PBE0 gives ScP3O9 (P-1) a PBE0 band gap of 8.34 eV.